Simulation summary

aqueous [RuF2(OH)3(H2O)]⁻, octahedral, triplet; B3LYP-D4/C-PCM with no outer waters; shortest bond distance d(Ru–F): 1.962 Å; longest bonded Ru–F distance: 2.009 Å; shortest bond distance r(Ru–OH): 1.926 Å; longest Ru–O(hydroxide) bond length: 1.947 Å; length of the Ru–O(aqua) bond: 2.166 Å